HSE06 on r2SCAN geometries gives an O atom (bonded to 2 In and 1 Ga; 3.19 Å from the defect) at interstitial H (charge +1; as a hydroxyl; nearest metals Ga at 2.5 Å, In at 2.8 Å, In at 2.9 Å, In at 3.0 Å and In at 3.0 Å) in a-InGaZnO₄ at a low density of 4.75 g/cm³ (remark: such values missed their lab check; a learned potential made the glass; includes a lasting rearrangement of the glass) a quadrupole coupling C_Q of ¹⁷O of 5.00 MHz.
DFT-r2SCAN predicts that an O atom (bonded to 4 In; 2.79 Å from the defect) at an O vacancy holding two H (charge 0; as two H on metals; the missing O was bonded to 4 In; nearest metals In at 2.1 Å, In at 2.4 Å, In at 2.7 Å, In at 2.8 Å and In at 3.5 Å) in a-In₂O₃ (remark: such values missed their lab check; a learned potential made the glass; includes a lasting rearrangement of the glass; the sign means little, as η is near 1) has a quadrupole coupling C_Q of ¹⁷O of 2.70 MHz and a field-gradient asymmetry η of 0.94.
LAK on r2SCAN geometries predicts that an O atom (bonded to 4 In at 2.15 to 2.22 Å) (the highest in coupling of 3 such) in amorphous In-Ga-Zn oxide (In:Ga:Zn = 5:1:3) (defect-free, quenched sample 1) (remark: such values missed their lab check; a learned potential made the glass) has a quadrupole coupling C_Q of ¹⁷O of 2.56 MHz.
LAK on r2SCAN geometries gives an O atom (bonded to 4 In; 1.88 Å from the defect) at an O vacancy holding one H (charge -1; as H on metal; the missing O was bonded to 4 In; nearest metals In at 1.7 Å, In at 1.9 Å, In at 2.2 Å, In at 3.1 Å and In at 3.7 Å) in amorphous In-Ga-Zn oxide (In:Ga:Zn = 10:1:1) (remark: such values missed their lab check; a learned potential made the glass; it may ionize in a larger cell; metals trap two of the electrons, and in HSE06 such forms are almost never as stable as charge +1) a quadrupole coupling C_Q of ¹⁷O of 2.30 MHz.